Task: estimate the r²SCAN result for rhombohedral Al3 As1 In2 Sb4 (R3m) (remark: without LO-TO splitting).
Answer: ω_max(Γ) 328 cm⁻¹

Q: What does r²SCAN give for InGa3AlSb5 (R3m)?
A: The lattice parameter a is 4.404 Å, the length of lattice vector c is 53.98 Å, the mass density is 5.274 g/cc, the mean NN distance is 2.674 Å, the shortest Al–neighbor distance in the first coordination shell is 2.677 Å and the longest Al–X distance (X = first-shell neighbor) is 2.685 Å.